Calculated properties

| Crystal | Symmetry | Case | Theory | Result |
|---|---|---|---|---|
| AgCuCd | Imma | +0.75% uniaxial strain along [001] | PBEsol | lattice constant a 4.949 Å; lattice constant b 5.502 Å; lattice constant c 7.246 Å; density 9.556 g/cm³; mean distance to the nearest neighbour 2.670 Å; shortest distance from Ag to its first shell of neighbours 2.589 Å |
| RuIrSi4 | R-3m, No. 166 | - | PBEsol | formation energy -0.43 eV per atom |